crystal & space group & case & functional & remark & phonon mean free path (below which 50% of the heat is carried) [nm] \\
\hline
ZnInGaO₄ & No. 160 & titanium substituting for indium (Ti_{In}), ordered model, charge +1, no free-carrier scattering, 1e20 defects/cm³, 300 K, relaxation-time approximation & r2SCAN + T-matrix and Boltzmann transport & this method missed its lab check on dopants that give free carriers; the defect's scattering is probably a little low; the real, disordered material conducts heat much less well & 200 \\